crystal; case; theory; remark; result
a free-standing (010) film of 6 cation layers cut from antipolar orthorhombic (Pbca) HfO2; indexed on a 10.0 × 5.2 × 5.0 Å cell, with 2 × (O replaced by NH) on each face per 50 Å² cell; PBEsol on r²SCAN+rVV10 geometries; "not checked against measurements; the bare film is only metastable"; energy change from the bare film (per O replaced by NH, taking up NH3 and giving off H2O, negative if favorable) 0.762 eV
slab model of the orthorhombic Pca21 ZrO2 (011) surface (free-standing, 8 cation layers); polar axis along c, 1 HCl adsorbed on each surface per 38 Å² cell; r²SCAN on r²SCAN+rVV10 geometries; "not checked against measurements; includes the effect of the field from its faces' net charge; the bare film is only metastable; it may have no barrier to the lower form; only metastable"; energy change from the bare film (per HCl taken up, negative if favorable) -2.253 eV
slab model of the antipolar orthorhombic Pbca Hf0.5Zr0.5O2 (100) surface (free-standing, 6 cation layers); indexing cell 10.0 × 5.2 × 5.1 Å, alternate-plane Hf/Zr order, substitution per face: 2 × (2 F for one O) per 27 Å²; one-shot HSE06 on r²SCAN+rVV10 orbitals and geometries; "not checked against measurements; the bare film is only metastable"; "energy change from the bare film (per O replaced by 2 F, taking up HF and giving off H2O, negative if favorable) -2.354 eV; change in ionisation energy from the bare film (from the bulk band edge, mean of both faces) 0.13 eV"